Simulation summary

formula	symmetry	case	theory	remark	result
monoclinic Ag2SnSb	P21/m	neutral Ag vacancy (site 2 of 2), 32-atom cell	r2SCAN meta-GGA	-	average outward breathing displacement of the defect's nearest neighbours -0.094 Å; maximum host-atom displacement Δr_max 0.278 Å
monoclinic ordered Ge0.875Si0.125	Pm	neutral Si vacancy (site 1 of 2), 32-atom cell	DFT (PBEsol)	-	average outward breathing displacement of the defect's nearest neighbours -0.270 Å; maximum host-atom displacement Δr_max 0.394 Å
triclinic Sn3Ge3STe5	P1	neutral S antisite on the Sn site (next to 2 S and 4 Te), 24-atom cell	DFT (PBEsol)	-	average outward breathing displacement of the defect's nearest neighbours 0.101 Å; maximum host-atom displacement Δr_max 0.370 Å
monoclinic MgZn5SSe5	Pm	neutral Zn vacancy (site 1 of 5), 24-atom cell	DFT (PBEsol)	-	average outward breathing displacement of the defect's nearest neighbours -0.117 Å; maximum host-atom displacement Δr_max 0.195 Å
Sc4Al3N7	Cm	neutral N vacancy (site 3 of 7), 42-atom cell	r2SCAN meta-GGA	-	average outward breathing displacement of the defect's nearest neighbours 0.073 Å; maximum host-atom displacement Δr_max 0.108 Å
orthorhombic Pt5NiGe4	Amm2	neutral Pt vacancy (site 1 of 3), 30-atom cell	r2SCAN meta-GGA	-	average outward breathing displacement of the defect's nearest neighbours -0.048 Å; maximum host-atom displacement Δr_max 0.132 Å
monoclinic LiO2 (lithium superoxide)	P21/c	neutral O vacancy (3-fold site), 24-atom cell	DFT (PBEsol)	-	average outward breathing displacement of the defect's nearest neighbours 0.137 Å; maximum host-atom displacement Δr_max 0.470 Å
SnSTe	C2	neutral S vacancy, 36-atom cell	HSE06 hybrid DFT	-	average outward breathing displacement of the defect's nearest neighbours -0.394 Å; maximum host-atom displacement Δr_max 0.568 Å
tetragonal Ti5Pd3	P4/mmm	neutral Pd vacancy (site 2 of 2), 32-atom cell	r2SCAN meta-GGA	-	average outward breathing displacement of the defect's nearest neighbours -0.025 Å; maximum host-atom displacement Δr_max 0.206 Å
tetragonal Ga7As6Sb	I-4m2	neutral Ga vacancy (site 4 of 4), 28-atom cell	r2SCAN meta-GGA	-	average outward breathing displacement of the defect's nearest neighbours -0.087 Å; maximum host-atom displacement Δr_max 0.103 Å
tetragonal TiTa	P4/mmm	neutral Ta vacancy (14-fold site), 32-atom cell	r2SCAN meta-GGA	doubtful: a label or description may not fit the structure that was computed	average outward breathing displacement of the defect's nearest neighbours -0.064 Å
Fe6SiGe2	P31m	neutral Fe vacancy (13-fold site), 27-atom cell	r2SCAN meta-GGA	doubtful: the result may have an error that comes from the set-up or the analysis	average outward breathing displacement of the defect's nearest neighbours -0.024 Å
trigonal TiPt4Se8Te2	P3m1	neutral Ti antisite on the Pt site (site 4 of 4), 45-atom cell	rVV10	-	average outward breathing displacement of the defect's nearest neighbours 0.044 Å; maximum host-atom displacement Δr_max 0.137 Å
tetragonal YPdBC	P4/nmm	neutral B vacancy, 32-atom cell	r2SCAN meta-GGA	-	average outward breathing displacement of the defect's nearest neighbours 0.023 Å; maximum host-atom displacement Δr_max 0.073 Å
hexagonal FePd3	P63/mmc	neutral Fe antisite on the Pd site, 24-atom cell	r2SCAN meta-GGA	-	average outward breathing displacement of the defect's nearest neighbours -0.035 Å; maximum host-atom displacement Δr_max 0.051 Å
triclinic Ca3Au8Si3	P-1	neutral Au vacancy (site 2 of 4), 28-atom cell	DFT (PBEsol)	-	average outward breathing displacement of the defect's nearest neighbours -0.032 Å; maximum host-atom displacement Δr_max 0.276 Å
Ge3Si	P3	neutral Si vacancy (site 3 of 3), 72-atom cell	r2SCAN meta-GGA	-	average outward breathing displacement of the defect's nearest neighbours -0.217 Å; maximum host-atom displacement Δr_max 0.253 Å
orthorhombic Zr5Ga2Sb	Fmmm	neutral Ga vacancy, 32-atom cell	r2SCAN meta-GGA	-	average outward breathing displacement of the defect's nearest neighbours 0.020 Å; maximum host-atom displacement Δr_max 0.224 Å
tetragonal Zr4IrGa	P4/mcc	neutral Zr vacancy, 24-atom cell	r2SCAN meta-GGA	-	average outward breathing displacement of the defect's nearest neighbours -0.038 Å; maximum host-atom displacement Δr_max 0.753 Å
rhombohedral potassium niobate	-	neutral O vacancy, 35-atom cell	r2SCAN meta-GGA	-	average outward breathing displacement of the defect's nearest neighbours 0.241 Å; maximum host-atom displacement Δr_max 0.346 Å
Mg2RuPt9	P4/mmm	neutral Pt vacancy (site 3 of 4), 24-atom cell	r2SCAN meta-GGA	-	average outward breathing displacement of the defect's nearest neighbours -0.008 Å; maximum host-atom displacement Δr_max 0.044 Å
YCuSi	P-6m2	neutral Cu-on-Y antisite, 36-atom cell	r2SCAN meta-GGA	-	average outward breathing displacement of the defect's nearest neighbours -0.042 Å; maximum host-atom displacement Δr_max 0.100 Å
MnCo2Ga4	P4/mmm	neutral Mn vacancy, 28-atom cell	r2SCAN meta-GGA	doubtful	average outward breathing displacement of the defect's nearest neighbours -0.074 Å; maximum host-atom displacement Δr_max 0.144 Å
tetragonal ordered InP0.8As0.2	I-4	neutral As antisite on the P site, 30-atom cell	r2SCAN meta-GGA	-	average outward breathing displacement of the defect's nearest neighbours 0.061 Å; maximum host-atom displacement Δr_max 0.062 Å
tetragonal NbPd14Au	P4/mmm	neutral Pd vacancy (site 1 of 5), 32-atom cell	r2SCAN meta-GGA	-	average outward breathing displacement of the defect's nearest neighbours -0.034 Å; maximum host-atom displacement Δr_max 0.036 Å
hexagonal ordered MoS0.5SeTe0.5	P-6m2	neutral S vacancy, 36-atom cell	r2SCAN+rVV10	-	average outward breathing displacement of the defect's nearest neighbours 0.185 Å; maximum host-atom displacement Δr_max 0.399 Å
monoclinic ordered W0.875Mo0.125N	P2	neutral Mo antisite on the W site (site 3 of 4), 32-atom cell	r2SCAN meta-GGA	-	average outward breathing displacement of the defect's nearest neighbours 0.038 Å; maximum host-atom displacement Δr_max 0.047 Å
Ta3Mo	I4/mmm	neutral Ta vacancy (site 3 of 3), 32-atom cell	r2SCAN meta-GGA	doubtful: the result may have an error that comes from the set-up or the analysis	average outward breathing displacement of the defect's nearest neighbours -0.029 Å
tetragonal Y3ZnAl2	P4/mmm	neutral Al vacancy, 24-atom cell	r2SCAN meta-GGA	-	average outward breathing displacement of the defect's nearest neighbours -0.059 Å; maximum host-atom displacement Δr_max 0.093 Å
Sr5Bi3O	Fmmm	neutral Sr vacancy (site 3 of 3), 36-atom cell	DFT (PBEsol)	-	average outward breathing displacement of the defect's nearest neighbours 0.448 Å; maximum host-atom displacement Δr_max 0.448 Å
monoclinic Rb2LaBiS4	P2/m	neutral Bi antisite on the La site, 32-atom cell	HSE06 hybrid DFT	-	average outward breathing displacement of the defect's nearest neighbours -0.041 Å; maximum host-atom displacement Δr_max 0.046 Å
trigonal TiNbWN3	P3m1	neutral Nb antisite on the Ti site, 24-atom cell	r2SCAN meta-GGA	-	average outward breathing displacement of the defect's nearest neighbours 0.016 Å; maximum host-atom displacement Δr_max 0.020 Å